Simulation summary

At the DFT-PBEsol level, AsCuF<sub>3</sub>Li<sub>4</sub> in P6/mmm, No. 191 ([0001], [11-20] shear strain component = +1.2%) shows a mean density of states in a window of roughly ±0.2 eV centred on E<sub>F</sub> of 0.446 states/eV per atom, a strain-induced change in total energy of 0.013 meV atom⁻¹ and a τ of 0.036 GPa. At the MACE-MPA-0+D3(BJ) (machine-learned potential) level, In<sub>2</sub>PSb in P-4m2, No. 115 shows a lowest zone-center optical phonon frequency (negative if imaginary) of 50.04 cm^-1. At the DFT-r2SCAN level, Tl2SnCl6 in Fm-3m (remark: doubtful) shows a harmonic average of the effective mass of holes over crystal directions of 1.589 mₑ. According to rev-vdW-DF2, AlAs<sub>2</sub>B<sub>3</sub>N<sub>2</sub> in Pmm2, No. 25 (under an applied pressure of 2 GPa) has a unit cell dimension a of 3.162 angstrom, a lattice parameter b of 6.023 angstrom, a unit-cell edge length c of 5.484 angstrom, a ρ<sub>calc</sub> of 3.772 g/cc, an average nearest-neighbor distance ⟨d<sub>NN</sub>⟩ of 1.628 angstrom and a shortest B–neighbor distance in the first coordination shell of 1.378 angstrom. According to DFT-PBEsol, AlNi<sub>4</sub>Ti in F-43m, No. 216 ((001) plane strained biaxially by -1.6%) has a V/N of 12 A^3/atom. According to DFT-PBEsol, LaY<sub>2</sub> in P-6m2, No. 187 has a unit cell dimension a of 3.609 angstrom, a unit-cell edge length c of 17.22 angstrom, a ρ<sub>calc</sub> of 5.416 g/cc, an average nearest-neighbor distance ⟨d<sub>NN</sub>⟩ of 3.522 angstrom, a shortest Y–neighbor distance in the first coordination shell of 3.470 angstrom and a d<sub>max</sub> from Y to its first coordination shell of 3.609 angstrom. According to rev-vdW-DF2, AsB in P6<sub>3</sub>/mmc, No. 194 (remark: doubtful) has a unit-cell edge length c of 7.430 angstrom. According to DFT-PBEsol, H<sub>6</sub>HgSr<sub>2</sub> in I4/mmm, No. 139 (using the Ba<sub>2</sub>HgH<sub>6</sub> cell parameters) has a calculated energy band gap of 0.0 eV. According to DFT-HSE06, MgBi2SnO6 in Cm (at 5 GPa) (remark: doubtful: the step to a band edge, which was taken from another method's bands, may not hold here) has a calculated energy band gap of 4.1 eV. At the CHGNet 0.3.0 (machine-learned potential) level, AgW<sub>3</sub> in Cmmm, No. 65 (under an applied pressure of 4.5 GPa) shows a V/N of 16 A^3/atom. According to DFT-PBEsol, BaCaNbO<sub>6</sub>Zr in F-43m, No. 216 (using the BaSrZrNbO<sub>6</sub> cell parameters) has an average nearest-neighbor distance ⟨d<sub>NN</sub>⟩ of 2.195 angstrom and an average nearest-neighbor distance at the 12-coordinate Ca site of 2.897 angstrom. According to WC, GeSiZr in C2/c, No. 15 has a V/N of 17 A^3/atom. At the DFT-PBEsol level, 33R-CSi in R3m, No. 160 (+1.6% uniaxial deformation along [0001]) shows an average transverse strain of -0.142 %. At the DFT-PBE level, GaN<sub>2</sub>Sc in P4/mmm, No. 123 (under an applied pressure of 6 GPa) shows a V/N of 10 A^3/atom. According to DFT-PBEsol, Al<sub>2</sub>As<sub>3</sub>Ga in I-4m2, No. 119 has a CBM effective mass of 0.09 mₑ. According to revPBE+D3(BJ), PbGe3 in P3m1 has a formation energy from the elements of 0.2 eV atom⁻¹. According to DFT-PBEsol, Sr2HfPbO6 in P4/mmm (on the lattice of Sr2HfTiO6) has a calculated energy band gap of 1.5 eV. At the WC level, a 2D sheet of Se<sub>3</sub>TeTiZr shows a calculated energy band gap of 0.0 eV. According to DFT-PBE, AlGa<sub>5</sub>N<sub>6</sub> in Cm, No. 8 ((001) plane strained biaxially by +3%) has a CBM effective mass of 0.16 mₑ. At the DFT-HSE06 level, Hf<sub>3</sub>O<sub>8</sub>Si in Immm, No. 71 (Imm2 atomic arrangement) (remark: doubtful: it includes the strain energy of another functional's geometry) shows a ΔE relative to the Immm configuration of -0.001 meV atom⁻¹. At the MACE-MPA-0 (machine-learned potential) level, Si2GeSn in P3m1 (at 4 GPa) shows a lowest zone-center optical phonon frequency (negative if imaginary) of 72.42 cm^-1. At the r2SCAN+D3(BJ) level, AlBN<sub>2</sub> in Imm2, No. 44 (-0.8% uniaxial deformation along [010]) shows a d<sub>max</sub> from N to its first coordination shell of 1.851 angstrom. According to DFT-PBEsol, BaCuSb in P6<sub>3</sub>/mmc, No. 194 (under an applied pressure of 1 GPa) has a V/N of 28 A^3/atom. At the optB88-vdW level, Cl<sub>6</sub>KNb in F-43m, No. 216 shows a bulk elastic modulus of 15 GPa. According to DFT-PBE, Cl<sub>12</sub>Cs<sub>3</sub>Pt<sub>2</sub>Rb in P-4m2, No. 115 ([001], [100] shear strain component = +4.5%) (remark: without LO-TO splitting) has a highest Γ-point phonon frequency of 318 cm^-1. According to rev-vdW-DF2, Fe<sub>4</sub>LaP<sub>12</sub> in Im-3, No. 204 ((001) plane strained biaxially by +1.5%) (remark: doubtful) has a mean density of states in a window of roughly ±0.4 eV centred on E<sub>F</sub> of 0.298 states/eV per atom. According to SCAN, cubic AlP has a calculated energy band gap of 1.9 eV. As measured, it has a band gap of 2.42 eV (zincblende, 300 K, indirect). According to PBE+U, CdMnO<sub>4</sub>Zn in P4<sub>1</sub>22, No. 91 has a magnetic moment of 0.4 Bohr magnetons per atom. At the DFT-r2SCAN level, CoNiPd<sub>2</sub> in P2/m, No. 10 shows a magnetic moment of 0.8 Bohr magnetons per atom. At the DFT-PBE level, MnSeTeZn in P3m1, No. 156 (remark: not the ground state) shows a mean density of states in a window of roughly ±0.2 eV centred on E<sub>F</sub> of 0.373 states/eV per atom, an average v<sub>F</sub> of 3.620 10⁵ m/s, a spin polarisation near the Fermi level of -4.79 % and a maximum site-projected spin moment of 4.062 μ_B. At the PET-OMat-S (machine-learned potential) level, O<sub>9</sub>TeW<sub>2</sub> in Cmmm, No. 65 (-2.4% uniaxial deformation along [001]) shows a strain-induced change in total energy of 15.81 meV atom⁻¹ and a uniaxial stress (tension positive) of -14.27 GPa. At the DFT-PBE level, Ge<sub>2</sub>SiSn in P-4m2, No. 115 (+3.6% uniaxial deformation along [001]) shows a lowest zone-center optical phonon frequency (negative if imaginary) of 47.77 cm^-1.